Calculated properties

r2SCAN+D4 run on β-HfNBr finished: electron effective mass = 0.89 mₑ